Calculated properties

compound, space group, case, theory, peak τ-scaled power factor σS²/τ at 300 K [×10¹⁰ W/(m K² s)], peak τ-scaled power factor σS²/τ at 600 K [×10¹⁰ W/(m K² s)], peak τ-scaled power factor σS²/τ at 900 K [×10¹⁰ W/(m K² s)]
tetragonal SiS2, "I-42d, no. 122", electron transport, r²SCAN + SOC, 11, 34, 61